Simulation summary

Formula	Symmetry	System	Method	Result
In2Si2O7	C2/m	-2.4% uniaxial strain along [010], other dimensions held	evGW0@r2SCAN	calculated smallest direct gap 5.920 eV
SnSi3Ge4	P-43m	-	r2SCAN	atomic volume 23.0 Å³/atom
monoclinic Ga2AlPTe3	Cm	-	PET-OMAD-S (machine-learned potential)	VRH shear modulus G 25.14 GPa; polycrystalline Young's modulus (Hill) 62.95 GPa; Poisson's ratio ν_H in the Hill approximation 0.252; isotropic aggregate V_P 3.862 km s⁻¹; v_t (polycrystal) 2.224 km s⁻¹; Θ_D (elastic) 244.8 K
hexagonal Cu2SbTe	P-6m2	-	PBEsol	formation energy per atom 0.01 eV per atom